[r2SCAN] Cl substituting for Mo at the coincidence interface of tetragonal MoSi2(110) with Ta-terminated WC-type TaN(0001), one solute atom per 0.71 nm², matched at 4:9 surface cells, rotated by 0.1°, TaN strained by 2.8% and 2.5% (remark: not checked against measurements; an idealized interface, with no sites tried inside the TaN; the host has moments that may be an artifact; the conductor would break within itself first): ΔE_seg (substitutional site in bulk MoSi2 → TaN fracture surface, < 0 if bound) = -8.83 eV